[r2SCAN] PRhSc (Pnma): reflectance trough wavelength = 550 nm, minimum reflectance of the dip = 43 %